According to r²SCAN+D3(BJ), PS₃F [No. 7] (+1.2% (100) biaxial strain) has a reciprocal of the direction-averaged inverse hole effective mass of 1.227 m₀, a strain energy per atom of 0.283 meV atom⁻¹ and a direction-averaged in-plane stress σ_ip (positive for tension) of 0.290 GPa.

At the HSE06 level, K₂PbBr₆ [No. 87] shows a formation energy from the elements of -1.19 eV atom⁻¹.